Benchmark for spinel Fe2GaO4

Lattice constant a. Calculations give 8.354 Å with DFT (PBEsol). In the lab it is 8.368 Å (spinel).

Net moment. Calculations give 1.286 μB/atom with rSCAN, 1.286 μB/atom with DFT (PBE), 1.286 μB/atom with r2SCAN meta-GGA, 1.286 μB/atom with DFT (PBEsol) and 1.286 μB/atom with PBE+U. In the lab it is 0.679 μB (saturation moment per atom, spinel, quenched) and 0.667 μB (saturation moment per atom, spinel, slowly cooled).